Q: What does DFT (LDA) give for KSrRhH6 [F-43m]?
A: The calculated largest energy gap near the Fermi level is 2.844 eV and the calculated HOMO-LUMO gap is 2.844 eV.

Q: What does rev-vdW-DF2 give for the (010) facet of Ge₆TeSe₅ [Cm] (5.9 Å film)?
A: The electron affinity χ is 4.36 eV.

Q: What does DFT-r2SCAN give for InCdAgS₃ [Cm]?
A: The cell volume per atom is 24.9 Å³/atom.

Task: estimate the OFR2 result for the (101̄0) facet of Al₃Pd₂Sc₃Si [P6̄2m] (18.4 Å film).
Answer: N(E) within ~0.2 eV of E_F 0.460 states/eV per atom

Q: What does DFT-HSE06 give for neutral antisite La on the Y sublattice (LaY) in Sn₃Y₂La₃ [P6₃/mcm] (32-atom cell, from the pure elements) (remark: doubtful: it includes the strain energy of another functional's geometry)?
A: The formation energy E_f is 0.11 eV.

Q: What does EAM (force field) give for Cu₅Co₂ [C2/m]?
A: The cell volume per atom is 11.6 Å³/atom.

Task: estimate the DFT-r2SCAN result for Cu₅PtCo₂ [Cmmm].
Answer: N(E) within ~0.4 eV of E_F 0.558 states/eV per atom, electron spin polarization in an energy window around E_F -49.93 % and highest spin moment of any atom 2.013 Bohr magnetons

Task: estimate the HSEsol result for Ti₂Zr₅N₇ [I4/mmm].
Answer: bulk elastic modulus 288 GPa

Task: estimate the DFT-r2SCAN result for PbSrGe [Pnma].
Answer: N(E) within ~0.4 eV of E_F 0.503 states/eV per atom

Q: What does DFT-r2SCAN give for the (001) surface of CsHg2GaTe4 [I222] (18.9 Å film)?
A: The calculated minimum direct band gap is 1.677 eV.

Task: estimate the vdW-DF-cx result for the (001) surface of Na2Cu2ZrS4 [C2/m] (6.5 Å film).
Answer: electron affinity χ 2.69 eV

Q: What does DFT-r2SCAN give for ordered Li₂BeSn₀.₇₅Ge₀.₂₅ [P4̄3m] (remark: doubtful: the gap is so narrow that the bands may be inverted)?
A: The electron band mass is 0.30 m₀.

Q: What does DFT-PBEsol give for the (10-10) surface of LiOsF6 [R-3] (4.6 Å film)?
A: The E_vac − E_VBM is 7.23 eV.

Q: What does DFT (LDA) give for the (100) facet of SnRh₂Y [I4/mmm] (6.7 Å film) (remark: doubtful: it includes the strain energy of another functional's geometry)?
A: The specific surface energy is 1.50 J m-2.

Q: What does DFT-r2SCAN give for a neutral Se-site vacancy (VSe) (site 7 of 7) in Bi₄Pb₇Se₁₃ [P1̄] (48-atom cell)?
A: The avg. 1NN radial relaxation around the defect (+ outward, − inward) is -0.170 Å and the maximum displacement of a host atom from its unrelaxed position is 0.551 Å.

Task: estimate the rigid-ion Morse (force field) result for the (010) facet of anticotunnite lithia (9.3 Å film).
Answer: specific surface energy 0.97 J m-2

Task: estimate the DFT-r2SCAN result for Ni₄Co₂Fe [R3m].
Answer: cell volume per atom 10.7 Å³/atom

Q: What does HISS give for the (100) facet of ordered Ge₀.₂₅Si₀.₇₅ [Pmmn] (5.8 Å film, hydrogen-capped)?
A: The E_vac − E_VBM is 5.42 eV.

Task: estimate the SevenNet-l3i5 (machine-learned potential) result for neutral antisite P on the Ga sublattice (PGa) (site 7 of 8) in ordered GaP₀.₆₂₅Sb₀.₃₇₅ [Pm] (32-atom cell, from the pure elements).
Answer: formation energy E_f 0.98 eV

Q: What does DFT-r2SCAN give for Bi incorporated on the As sublattice (BiAs) (site 1 of 2) in Ca₈As₅Se [I4̄] (1 in 10)?
A: The substitution energy E_sub is 1.00 eV.

Task: estimate the DFT-PBEsol result for the (100) facet of Sn₂ZnY [P4/nmm] (8.6 Å film).
Answer: N(E) within ~0.2 eV of E_F 0.531 states/eV per atom

Q: What does DFT-r2SCAN give for the (101̄0) facet of Co₃FeSc₂ [P6₃/mmc] (12.6 Å film)?
A: The N(E) within ~0.2 eV of E_F is 0.772 states/eV per atom, the electron spin polarization in an energy window around E_F is -38.55 % and the highest spin moment of any atom is 2.767 Bohr magnetons.

Task: estimate the PBEsol+DMFT result for neutral antisite Ta on the Mn sublattice (TaMn) (6-fold site) in TaInMn₂O₆ [R3] (40-atom cell).
Answer: long-time d-shell moment in the paramagnet (maximum over sites) 4.831 Bohr magnetons and maximum equal-time d-shell moment 4.849 Bohr magnetons

Q: What does HISS+SOC give for a film, in (100) orientation, of AlAu₆Pd₂ (about 14 Å thick (on the ordered crystal's own axes), with Pt for the outermost Au)?
A: The N(E) within ~0.2 eV of E_F is 0.284 states/eV per atom.